Ti<sub>3</sub>GeO<sub>8</sub> in C222 by r²SCAN => r2SCAN-BTE phonon thermal conductivity at 300 K, maximised over all directions 12.90 W/(m K), r2SCAN isotope effect P = (κ<sub>pure</sub> − κ<sub>nat</sub>)/κ<sub>nat</sub> on the lattice thermal conductivity at 300 K 0.6 %
AgCu2TaTe4 in P-42m, temperature: 300 by r2SCAN+rVV10 => r2SCAN-BTE phonon thermal conductivity at 300 K, maximised over all directions 4.23 W/(m K), average lattice thermal conductivity κ<sub>L</sub> at 300 K without isotope scattering (Boltzmann transport equation, r2SCAN) 3.76 W/(m K), 4ph scattering rate Γ<sub>4ph</sub> normalised by the total rate for heat-carrying modes at 300 K (BTE with r2SCAN force constants) 10.0 %, thermal-conductivity-weighted median phonon mean free path at 300 K from r2SCAN BTE calculations 94.4 nm, r2SCAN-BTE κ<sub>l</sub> ∥ a at 300 K 4.23 W/(m K), phonon thermal conductivity along b at 300 K from r²SCAN Boltzmann transport calculations 4.23 W/(m K)
ZnSiSb<sub>2</sub> in I-42d, temperature: 300 by r²SCAN => r2SCAN-BTE phonon thermal conductivity at 300 K, maximised over all directions 20.92 W/(m K), average lattice thermal conductivity κ<sub>L</sub> at 300 K without isotope scattering (Boltzmann transport equation, r2SCAN) 21.09 W/(m K), 4ph scattering rate Γ<sub>4ph</sub> normalised by the total rate for heat-carrying modes at 300 K (BTE with r2SCAN force constants) 13.6 %, thermal-conductivity-weighted median phonon mean free path at 300 K from r2SCAN BTE calculations 412.7 nm, r2SCAN-BTE κ<sub>l</sub> ∥ a at 300 K 20.92 W/(m K), phonon thermal conductivity along b at 300 K from r²SCAN Boltzmann transport calculations 20.92 W/(m K)
Sb<sub>2</sub>OSe<sub>2</sub> in C2/m by r2SCAN+rVV10 => r2SCAN-BTE phonon thermal conductivity at 300 K, maximised over all directions 4.56 W/(m K)